Simulation summary

At the r2SCAN+rVV10 level, the reaction O-H* + Si(nPr)Cl3 → O-Si(nPr)Cl2* + HCl (first ligand exchange) on hydroxylated monoclinic HfO2(-111), with 2.3 terminal OH and 2.3 bridging OH per nm² (1.31 nm² cell) shows a zero-point correction to the activation barrier, from the start of the path of 0.01 eV, a zero-point vibrational contribution to the energy of the activated complex, relative to the separated reactants of 0.00 eV and a zero-point energy correction to the reaction energy from the separated reactants to the separated products of -0.13 eV.